LiTi2Sb3 (P-4m2) | PBEsol | stiffness matrix element C33: 156.9 GPa | stiffness matrix element C44: 39.77 GPa | ħω_p (directional average): 2.687 eV | intraband plasma energy for polarisation parallel to the basal plane: 2.909 eV | c-axis Drude plasma frequency: 2.177 eV | directionally averaged resistivity–mean free path product: 20.33 10⁻¹⁶ Ω m²
SnHfS2Te2 (P3m1) | rVV10 | stiffness matrix element C33: 30.81 GPa | stiffness matrix element C44: 7.64 GPa | Voigt-Reuss-Hill Poisson ratio ν_VRH: 0.329
Rb4KH5 (R-3m) | PBEsol | stiffness matrix element C33: 23.60 GPa | stiffness matrix element C44: 10.66 GPa | Voigt-Reuss-Hill Poisson ratio ν_VRH: 0.205 | polycrystalline P-wave velocity: 3.150 km/s | aggregate shear-wave velocity VS: 1.918 km/s | Debye temperature from elastic constants: 215.2 K
ZnY2C (P63/mmc) | PBEsol | stiffness matrix element C33: 71.98 GPa | stiffness matrix element C44: 7.58 GPa | Voigt-Reuss-Hill Poisson ratio ν_VRH: 0.390 | polycrystalline P-wave velocity: 4.158 km/s | aggregate shear-wave velocity VS: 1.767 km/s | Debye temperature from elastic constants: 218.3 K
Ru2Sc3Zn (P4/mmm) | PBEsol | stiffness matrix element C33: 151.2 GPa | stiffness matrix element C44: 50.09 GPa | ħω_p (directional average): 5.612 eV | intraband plasma energy for polarisation parallel to the basal plane: 5.630 eV | c-axis Drude plasma frequency: 5.578 eV | directionally averaged resistivity–mean free path product: 8.847 10⁻¹⁶ Ω m²
In4BAs4Sb (R3m) | PBEsol | stiffness matrix element C33: 121.2 GPa | stiffness matrix element C44: 22.74 GPa | Voigt-Reuss-Hill Poisson ratio ν_VRH: 0.329 | Vickers hardness HV from an empirical formula: 3.293 GPa | polycrystalline P-wave velocity: 3.914 km/s | aggregate shear-wave velocity VS: 1.975 km/s
Hf4Si2CN (P-3m1) | PBEsol | stiffness matrix element C33: 323.4 GPa | stiffness matrix element C44: 146.2 GPa | Voigt-Reuss-Hill Poisson ratio ν_VRH: 0.243 | polycrystalline P-wave velocity: 5.459 km/s | aggregate shear-wave velocity VS: 3.179 km/s | Debye temperature from elastic constants: 427.4 K
ZrCoGe2 (P4/nmm) | PBEsol | stiffness matrix element C33: 189.8 GPa | stiffness matrix element C44: 105.2 GPa | Voigt-Reuss-Hill Poisson ratio ν_VRH: 0.244 | polycrystalline P-wave velocity: 5.709 km/s | aggregate shear-wave velocity VS: 3.320 km/s | Debye temperature from elastic constants: 438.7 K
MgPt2Zn3 (P6/mmm) | LDA | stiffness matrix element C33: 320.0 GPa | stiffness matrix element C44: 56.27 GPa | Voigt-Reuss-Hill Poisson ratio ν_VRH: 0.343 | polycrystalline P-wave velocity: 4.477 km/s | aggregate shear-wave velocity VS: 2.191 km/s | Debye temperature from elastic constants: 294.4 K
Pd2YP2 (P4/mmm) | PBEsol | stiffness matrix element C33: 255.7 GPa | stiffness matrix element C44: 21.44 GPa | ħω_p (directional average): 5.553 eV | intraband plasma energy for polarisation parallel to the basal plane: 4.659 eV | c-axis Drude plasma frequency: 7.007 eV | directionally averaged resistivity–mean free path product: 10.98 10⁻¹⁶ Ω m²
Hf3C2N (I4/mmm) | r2SCAN | stiffness matrix element C33: 565.7 GPa | stiffness matrix element C44: 200.1 GPa | Voigt-Reuss-Hill Poisson ratio ν_VRH: 0.189 | polycrystalline P-wave velocity: 6.457 km/s | aggregate shear-wave velocity VS: 3.997 km/s | Debye temperature from elastic constants: 571.2 K
Ni2ZrSi2 (I4/mmm), under 2.5 GPa | PBEsol | stiffness matrix element C33: 308.4 GPa | stiffness matrix element C44: 108.2 GPa | Voigt-Reuss-Hill Poisson ratio ν_VRH: 0.298 | polycrystalline P-wave velocity: 6.921 km/s | aggregate shear-wave velocity VS: 3.713 km/s | Debye temperature from elastic constants: 521.7 K
Zr3TaC2N2 (P-6m2) | PBEsol | stiffness matrix element C33: 554.8 GPa | stiffness matrix element C44: 137.0 GPa | Voigt-Reuss-Hill Poisson ratio ν_VRH: 0.248 | polycrystalline P-wave velocity: 7.400 km/s | aggregate shear-wave velocity VS: 4.284 km/s | Debye temperature from elastic constants: 622.5 K
Sc2Te (P63mc) | PBEsol | stiffness matrix element C33: 102.1 GPa | stiffness matrix element C44: 34.73 GPa | Voigt-Reuss-Hill Poisson ratio ν_VRH: 0.321 | polycrystalline P-wave velocity: 4.394 km/s | aggregate shear-wave velocity VS: 2.257 km/s | Debye temperature from elastic constants: 256.5 K
Sc2TeS (P63/mmc) | PBEsol | stiffness matrix element C33: 158.9 GPa | stiffness matrix element C44: 79.56 GPa | Voigt-Reuss-Hill Poisson ratio ν_VRH: 0.251 | polycrystalline P-wave velocity: 5.619 km/s | aggregate shear-wave velocity VS: 3.239 km/s | Debye temperature from elastic constants: 393.1 K
CdMgNa2As2 (P-4m2) | PBEsol | stiffness matrix element C33: 66.10 GPa | stiffness matrix element C44: 16.75 GPa | Voigt-Reuss-Hill Poisson ratio ν_VRH: 0.262 | polycrystalline P-wave velocity: 3.959 km/s | aggregate shear-wave velocity VS: 2.249 km/s | Debye temperature from elastic constants: 262.2 K
In2Mg2NaBa (P-3m1) | PBEsol | stiffness matrix element C33: 37.25 GPa | stiffness matrix element C44: 12.91 GPa | ħω_p (directional average): 3.637 eV | intraband plasma energy for polarisation parallel to the basal plane: 3.938 eV | c-axis Drude plasma frequency: 2.944 eV | directionally averaged resistivity–mean free path product: 18.75 10⁻¹⁶ Ω m²
Ag2Cs3Br (P4/mmm) | rev-vdW-DF2 | stiffness matrix element C33: 21.62 GPa | stiffness matrix element C44: 8.08 GPa | Voigt-Reuss-Hill Poisson ratio ν_VRH: 0.217 | polycrystalline P-wave velocity: 2.187 km/s | aggregate shear-wave velocity VS: 1.315 km/s | Debye temperature from elastic constants: 123.4 K
SrMgCu2Ag2 (P-3m1) | HSE06 | stiffness matrix element C33: 71.17 GPa | stiffness matrix element C44: 15.46 GPa | Voigt-Reuss-Hill Poisson ratio ν_VRH: 0.350 | polycrystalline P-wave velocity: 3.484 km/s | aggregate shear-wave velocity VS: 1.674 km/s | Debye temperature from elastic constants: 202.0 K
CsCa2NaCl6 (R3) | PBEsol | stiffness matrix element C33: 35.17 GPa | stiffness matrix element C44: 12.25 GPa | Voigt-Reuss-Hill Poisson ratio ν_VRH: 0.318 | polycrystalline P-wave velocity: 3.850 km/s | aggregate shear-wave velocity VS: 1.990 km/s | Debye temperature from elastic constants: 216.4 K
MgYAlSi2 (P3m1) | HSE03 | stiffness matrix element C33: 130.3 GPa | stiffness matrix element C44: 57.48 GPa | Voigt-Reuss-Hill Poisson ratio ν_VRH: 0.217 | polycrystalline P-wave velocity: 6.791 km/s | aggregate shear-wave velocity VS: 4.083 km/s | Debye temperature from elastic constants: 485.7 K
In3NiPd (P3m1) | PBEsol | stiffness matrix element C33: 217.3 GPa | stiffness matrix element C44: 52.24 GPa | ħω_p (directional average): 5.345 eV | intraband plasma energy for polarisation parallel to the basal plane: 5.732 eV | c-axis Drude plasma frequency: 4.472 eV | directionally averaged resistivity–mean free path product: 14.63 10⁻¹⁶ Ω m²
HgMgTe2 (P3m1) | PBEsol | stiffness matrix element C33: 62.19 GPa | stiffness matrix element C44: 9.75 GPa | Voigt-Reuss-Hill Poisson ratio ν_VRH: 0.359 | polycrystalline P-wave velocity: 3.049 km/s | aggregate shear-wave velocity VS: 1.431 km/s | Debye temperature from elastic constants: 148.1 K
AlHf2N MAX phase (P63/mmc) | PBEsol | stiffness matrix element C33: 273.8 GPa | stiffness matrix element C44: 130.0 GPa | Voigt-Reuss-Hill Poisson ratio ν_VRH: 0.216 | polycrystalline P-wave velocity: 5.442 km/s | aggregate shear-wave velocity VS: 3.276 km/s | Debye temperature from elastic constants: 433.4 K